{"compound": "orthorhombic Ir2LaGeP", "space_group": "Cmme", "system": "Si at the Ge position (Si_Ge), 1 in every 6 substituted", "method": "optB86b-vdW", "density of states within about 0.4 eV of the Fermi level [states/eV per atom]": 0.557}
{"compound": "rhombohedral InAgPd2Sc4", "space_group": "R-3m", "system": "neutral Sc antisite on the In site (Sc_In), 32 atoms per supercell", "method": "r²SCAN+SOC", "remark": "doubtful: the average over energy may be far from the value at the Fermi level itself, and can even change the other way", "density of states within about 0.4 eV of the Fermi level [states/eV per atom]": 0.797}
{"compound": "cubic ZnCuLaMg", "space_group": "F-43m", "method": "DFT-HSE06", "density of states within about 0.4 eV of the Fermi level [states/eV per atom]": 0.454}
{"compound": "hexagonal Au15Pt", "space_group": "P-6m2", "system": "Zn at the Au position (Zn_Au) (site 2 of 5), 6.67% Zn substitution", "method": "HSEsol", "density of states within about 0.4 eV of the Fermi level [states/eV per atom]": 0.248}